Simulation summary

According to HSE06 on r2SCAN geometries, Co_i in amorphous Si3N4 (charge 0, mean over cells) (remark: not checked against measurements; a learned potential made the glass; charge or spin leaves the guest in some cells; the guest binds to a flaw of the glass in some cells; an electronic state is unsure; a lower path may be missing) has a barrier for 10 Å migration out of its deepest site of 2.76 eV.